Calculated properties

Formula & Space group & Functional & Remark & Formation energy [eV/atom] & measured \\
\hline
W3MoO12 & P4mm, tetragonal & r2SCAN meta-GGA & doubtful: it includes the strain energy of another functional's geometry & -2.22 & - \\
beta-Ge3N4 & P63/m, hexagonal & PET-OMat-S (machine-learned potential) & - & -0.10 & Ge3N4 (phase not stated): formation enthalpy = -61.9 kJ/mol (298 K) \\